DFT results

| Formula | Symmetry | Theory | Rms displacement along one axis at 298 K (Ca) [Å] | Rms displacement along one axis at 298 K (Al) [Å] | Rms displacement along one axis at 298 K (Cr) [Å] | Rms displacement along one axis at 298 K (O) [Å] |
|---|---|---|---|---|---|---|
| Ca2AlCrO5 | #46 | r2SCAN+U | 0.078 | 0.062 | 0.057 | 0.080 |